DFT results

ABC-type thermal ALD of Rh on Rh(111) (A = Rh(C2H4)2Cp, B = O2, C = NH3) (doses: 10 Pa for 2 s then 100 Pa for 10 s then 100 Pa for 10 s, with 5 s purges) was studied in a mean-field microkinetic model on optB88-vdW//rev-vdW-DF2 (worse than guessing on published processes) (remark: this model missed its lab check; the model has no sink for the precursor's carbon, so any that stays limits growth; self-limited growth, with solid C favoured), where its net per-cycle Rh growth at 100 °C equals 0.79 atoms/nm².